{"compound": "ZnGaInO4", "space_group": "#10", "system": "Al–vacancy complex (Al_Ga–V_Ga), Ga and Zn ordered in rows, charge -3, atom: O with 1 Al at 1.73 Å and 2 Zn at 1.88 to 2.01 Å, 1.7 Å from the defect", "method": "PBEsol ΔSCF on r2SCAN geometries", "remark": "such values missed their lab check", "O 1s core-level shift relative to the same site in the perfect crystal [eV]": -2.14, "O 1s XPS chemical shift vs. the mean of all oxygen sites in the defect-free crystal [eV]": -1.87}
{"compound": "a-SiO2 (4.1 Si-CH3/nm²)", "system": "O atom (in a molecule with no bond to the surface; bonded to C; accepting an H bond from O) of intact adsorbed hexafluoroacetylacetone (enol), coverage 0.69 per nm²", "method": "r2SCAN ΔSCF on r2SCAN+rVV10 geometries", "remark": "not checked against measurements; one small patch, and a learned potential made the glass; at best metastable, as a reacted form is lower", "core-level O 1s binding-energy shift (relative to O bonded to C in gaseous Hhfac) [eV]": -1.49, "initial-state part of the O 1s shift (relative to O bonded to C in gaseous Hhfac) [eV]": -0.51, "final-state (screening) part of the O 1s shift (relative to O bonded to C in gaseous Hhfac) [eV]": -0.98}
{"compound": "Mo(110), with half a layer of O in threefold hollows (2×1)", "system": "O atom (in C2F3O2; bonded to C) of reacted CF3COOH (split into C2F3O2 (on Mo) and H (on Mo)), coverage 0.89 per nm²", "method": "r2SCAN ΔSCF on r2SCAN+rVV10 geometries", "remark": "not checked against measurements; other products may be lower", "BE(O 1s) + Φ(adsorbate-free surface) − BE(O 1s, O bonded to C in CF3COOH gas) [eV]": -2.99, "O 1s binding-energy shift excluding final-state relaxation, relative to O bound to C in gaseous CF3COOH and aligned to the vacuum level by adding the adsorbate-free work function [eV]": 0.27, "final-state relaxation contribution to the O 1s chemical shift from oxygen bonded to carbon in the free CF3COOH molecule, vacuum-referenced by adding the adsorbate-free surface's work function [eV]": -3.26}
{"compound": "monoclinic HfO2", "space_group": "P21/c", "system": "Al on Hf's site next to Si on Hf's site, charge -1, atom: O with 1 Si at 1.66 Å, 1 Al at 1.99 Å and 1 Hf at 2.15 Å, 1.7 Å from the defect", "method": "PBEsol ΔSCF on r2SCAN geometries", "remark": "such values missed their lab check", "O 1s core-level shift relative to the same site in the perfect crystal [eV]": 0.62, "O 1s XPS chemical shift vs. the mean of all oxygen sites in the defect-free crystal [eV]": 0.38}
{"compound": "amorphous InGaZnO_x (In/Ga/Zn molar ratio 1/1/4)", "system": "O atom (neighbours Ga at 1.84 Å (which has 4 O), Zn at 1.91 Å (4 O), Zn at 1.94 Å (4 O)), defect-free, quenched sample 4", "method": "LAK ΔSCF on r2SCAN geometries", "remark": "not checked against measurements; a learned potential made the glass", "XPS chemical shift ΔE_b of the O 1s level relative to its mean in the defect-free film [eV]": -0.21}
{"compound": "SiO2 on Si(001)", "system": "O atom (bonded to 2 Si at 1.62 to 1.66 Å with an angle of 156°; 2.5 Å from the defect's centre; 0.3 Å into the amorphous SiO2 from the interface) at an O vacancy (charge 0; 0.5 Å into the amorphous SiO2 from the interface) in a stack", "method": "r2SCAN ΔSCF on HSE06 geometries", "remark": "atoms' shifts narrowly missed their lab check; one small model of the interface", "E_B(O 1s, with defect) − E_B(O 1s, same atom without defect) [eV]": -0.22}